Simulation summary

When W3P2Se6F6 (P321) (gap: HSE06, wavelength: 589, thickness: 500) is calculated with r2SCAN with spin-orbit coupling, by independent particles and with the shift to HSE06's gap, where absorption reaches 1 per μm, the E(α = 1 μm⁻¹) with SOC is 1.79 eV.